First-principles data

With r2SCAN meta-GGA, we obtain for Mn₃GaC (space group Pm3̄m) a ρ of 6.50 g cm⁻³, a ΔE vs. competing phases of -10 meV/atom, a cohesive energy per atom of 4.19 eV per atom and a density of states at the Fermi energy of 0.46 per eV per atom.